BP (F-43m) with 6.25% of the P atoms replaced by Si (2.7×10²¹ cm⁻³), periodically repeated neutral dopants, lattice constants fixed at the undoped r2SCAN values
functional: r²SCAN
remark: the same calculation in HSE06 missed its lab check
change from spin-orbit coupling in the optical effective mass (undoped host with as many holes in rigid bands): 1 %

ligand-exchange pathway from TaH(CH3)2Cl2 + BH3 to TaH2(CH3)Cl2 + BH2CH3 in the gas phase
functional: CCSD(T)//ωB97X-D3(BJ)
remark: not checked against measurements; its basis overbinds saddles with such heavy atoms, so the barrier is probably too low
transition-state enthalpy at 298 K (relative to the separated reactants, singlet path, step 2 of 2): -111.7 kJ/mol

deprotonation of [B(C6H6O7)(OH)(H2O)] in water to give [B(C6H5O7)(OH)]⁻, H2O and H⁺, ligand, in any protonation state: citrate
functional: PBE0-D3(BJ)/SMD//B3LYP-D4 with 12 explicit outer waters
remark: the same calculation in ωB97M-V/SMD missed its lab check; the method's mean absolute error on like measurements is 2.2 log units
pKa at 25 °C: 2.0

α-cristobalite SiO2(101) with 4.9 single silanols per nm², band of the Hf-O stretch of OH bonded to Hf (the higher in wavenumber of 2 such; one mode per cell) at the reacting site before the step Hf-O-H* + SiMe3(NMe2) → Hf-O-SiMe3* + HNMe2 (earlier: HfCl4 binds at O-H and loses Cl as HCl, then H2O replaces the grafted group's Cl with OH, releasing HCl (three times)), 1.6 nm² cell
functional: GGA-PBEsol
remark: not checked against measurements; less sure, as it couples to atoms that were held
infrared intensity (per cell, field normal to the surface): 84 km/mol

Si(100)-(2×1), with one H on each dimer atom, etch step I(g) → I (on its neighbour Si), with the surface's Si-Si (the named bond) parted, and Si-H formed (the first reaction of I• near the Si-Si dimer bond of (*Si)2(*SiH)SiI), 1.18 nm² cell
functional: HSE06-D3(BJ)//r2SCAN+rVV10
remark: not checked against measurements; the gas has taken charge in one state, which semilocal DFT tends to put too low; without the halogen atom's spin-orbit coupling
adsorption energy before reaction (negative if bound): -0.54 eV

Ga-vacancy defect near the interface of a pseudomorphically strained Al0.25Ga0.75N epilayer on GaN(0001), 4.2 Å into the Al0.25Ga0.75N from interface 1, the Ga face, (0001), of GaN against Al0.25Ga0.75N
functional: r²SCAN
remark: one site in one model; the same calculation in HSE06 missed its lab check
transition level above valence band of GaN (0/-1): 0.94 eV
transition level above valence band of GaN (-1/-2): 1.31 eV
transition level above valence band of GaN (-2/-3): 1.69 eV

Al2La (space group Fd-3m), randomly placed Al atoms on La sites, 5.9 per 100 lattice sites, or 18% of the La sites
functional: GGA-PBEsol
density of states at the Fermi level: 0.64 states/(eV atom)

bare (0001) surface of hexagonal La2O3, reaction La* + 3 HCl(g) + TMEDA(g) → La vacancy holding 3 H + LaCl3(TMEDA)(g) (TMEDA = tetramethylethylenediamine) at a top La atom (originally bonded to 6 O), 1.20 nm² surface cell
functional: RPBE//r2SCAN+rVV10
remark: not checked against measurements
overall reaction energy per atom removed: -3.03 eV

the reaction SiH3CH3* → SiH2CH3* + H* on Ni/Si-terminated NiSi(111) precovered with 2.6 PF3 per nm², 1.16 nm² cell
functional: harmonic transition-state theory on optB88-vdW//rev-vdW-DF2
remark: the same calculation in rev-vdW-DF2 missed its lab check on clean surfaces' barriers
log10 of the forward rate constant in s⁻¹ (200 °C): 5.5
log10 of the forward rate constant in s⁻¹ (300 °C): 6.6
log10 of the forward rate constant in s⁻¹ (400 °C): 7.3
log10 of the reaction probability per collision from the gas (300 °C, if the layer doesn't block it): -5.3

amorphous In-Ga-Zn-O (In:Ga:Zn = 1:3:6), O atom (bonded to 1 Ga and 2 Zn at 1.79 to 1.96 Å), quenched sample no. 5, free of defects
functional: r²SCAN
remark: such values missed their lab check; a learned potential made the glass
quadrupole coupling C_Q of ¹⁷O: 4.97 MHz
field-gradient asymmetry η: 0.56

ordered Mg0.5Zn0.5Se (space group P-4m2), point defect W_Zn, ordered structure, atoms exchanged with the bulk elements
functional: r2SCAN+rVV10 with HSE06 band edges
remark: not checked against measurements
formation energy with Fermi level in mid gap: 4.22 eV
most stable charge with Fermi level in mid gap: 1 e

a-Ga-Zn-O (cation ratio Ga:Zn = 2:1), O atom (neighbours Ga at 1.80 Å (which has 4 O), Ga at 1.83 Å (4 O), Zn at 2.22 Å (5 O); 3.14 Å from the defect) at an O vacancy holding one H (charge +1; as H on metal; the missing O was bonded to 3 Ga; nearest metals Ga at 1.8 Å, Ga at 1.9 Å, Ga at 2.8 Å, Ga at 3.5 Å and Ga at 3.7 Å)
functional: HSE06 on r2SCAN geometries
remark: such values missed their lab check; a learned potential made the glass; includes a lasting rearrangement of the glass; the sign means little, as η is near 1
quadrupole coupling C_Q of ¹⁷O: -5.50 MHz
field-gradient asymmetry η: 0.90

lone molybdenum adatom at a close-packed step on Mo(110) whose edge has nickel in every second site
functional: GGA-PBEsol
remark: the same calculation in r2SCAN+rVV10 missed its lab check on barriers; the adatom is metastable, as it's lower once it enters or rearranges the surface; a lower route may have been missed; the added element's arrangement is assumed
barrier for descending the step by a hop, from its upper edge: 1.232 eV

sinoite (disilicon dinitride oxide), point defect Mn_Si, charge -2, spin 5/2, about C1 symmetry, nucleus: O with 1 Si at 1.56 Å and 1 Mn at 1.92 Å, 1.92 Å from the atom with the most spin
functional: r2SCAN on HSE06 geometries
remark: in a test radical the isotropic part was over 25% off the all-electron value
isotropic ¹⁷O hyperfine coupling a: -7.39 MHz
axial ¹⁷O hyperfine coupling b (A∥ = a + 2b): -0.74 MHz

ZnTe (zinc telluride), point defect Rh_Zn
functional: r2SCAN+rVV10 with HSE06 band edges
remark: a charge may not be stable
lowest stable charge: -2 e

c-boron arsenide, point defect Fe_i, q = +1, S = 3/2, without phonon–carrier scattering, n_def = 1×10²⁰ cm⁻³
functional: PBEsol (partly with r2SCAN force constants) + T-matrix and Boltzmann transport
remark: the same calculation in r2SCAN missed its lab check on dopants that give free carriers; leaves out scattering by the defect's spin or reorientation; rough, as its electronic state depends on the k-points; sensitive to a small gap between the defect's levels
mean phonon-defect scattering rate (1.5 THz): 0.33 ns⁻¹
mean phonon-defect scattering rate (2 THz): 1.3 ns⁻¹
mean phonon-defect scattering rate (3 THz): 15 ns⁻¹
mean phonon-defect scattering rate (4 THz): 88 ns⁻¹
mean phonon-defect scattering rate (6 THz): 86 ns⁻¹
mean phonon-defect scattering rate (8 THz): 52 ns⁻¹